Simulation summary

compound	symmetry	system	method	remark	result
BiSbSe2Te	-	phosphorus substituting for selenium (PSe) (next to 1 Bi and 2 Sb) in a sheet, site fraction 1/8	GGA-PBEsol	-	lattice constant a 4.083 Å; lattice constant b 7.091 Å; height between the outermost atoms 7.314 Å; mean distance from the doped site to its 3 nearest neighbours 2.668 Å; change in area per atom -1.885 %
Mn2BiSbSe4I2	Cm	-	SCAN	doubtful: it includes the strain energy of another functional's geometry	energy of mixing from MnSbSe2I and MnBiSe2I in the C2/m structure 0.390 meV/atom
ScInAlN3	P3m1	(11-20) slab, 4.7 Å thin film	SevenNet-0 (machine-learned potential)	-	surface energy 1.8 J/m²
CrNiAs	P-62m	phosphorus substituting for arsenic (PAs) (next to 3 Cr and 6 Ni), site fraction 1/9	GGA-PBE	-	lattice constant a 6.186 Å; lattice constant c 3.604 Å; mean distance from the doped site to its 9 nearest neighbours 2.363 Å; change in volume per atom -1.482 %
SrLaSn8	Amm2	-	r2SCAN meta-GGA	-	density of states within about 0.4 eV of the Fermi level 0.461 states/eV per atom
MnP-type palladium monogermanide	-	(001) slab, 9.3 Å thin film	GGA-PBE	doubtful: it includes the strain energy of another functional's geometry	surface energy 1.2 J/m²
TaAsBr	R3m	ultrathin sheet, 4L	PBE+D3(BJ)	-	cleavage energy 0.7 J/m²
W2MoSi6	C2/m	-	GGA-PBEsol	doubtful	density of states within about 0.2 eV of the Fermi level 0.088 states/eV per atom
BiSb3Se2Te4	-	ultrathin sheet	HSEsol	-	electron affinity 4.3 eV
TaMoS3Se	P3m1	neutral molybdenum vacancy defect (VMo), 24 atoms per supercell	DFT-LDA	doubtful	density of states within about 0.4 eV of the Fermi level 0.698 states/eV per atom
ZrTiNiSi3	Amm2	(010) slab, 7.4 Å thin film	GGA-PBEsol	-	surface energy 1.8 J/m²
Na4SnO3	P1	neutral sodium vacancy defect (VNa) (site 4 of 4), 32 atoms per supercell	GGA-PBEsol	doubtful: the moment doesn't fit the electron count, so bands are partly filled on this k-mesh	net spin moment of the cell 0.738 μB; largest spin moment on one atom 0.060 μB
TiZrCN	R3m	tin substituting for zirconium (SnZr), site fraction 1/7	GGA-PBEsol	-	substitution energy 5.8 eV
HfTi2N3	P-3m1	-	GGA-PBEsol	doubtful: the k-mesh, or the interpolation on it, may be too coarse	density of states within about 0.4 eV of the Fermi level 0.377 states/eV per atom
MgCdZnO3	P3m1	(11-20) slab, 6.3 Å thin film	r2SCAN meta-GGA	doubtful: it includes the strain energy of another functional's geometry	surface energy 1.5 J/m²
CaBe2Ge2	P4/nmm	(100) surface, 4.0 Å film	GGA-PBE	-	surface energy 0.9 J/m²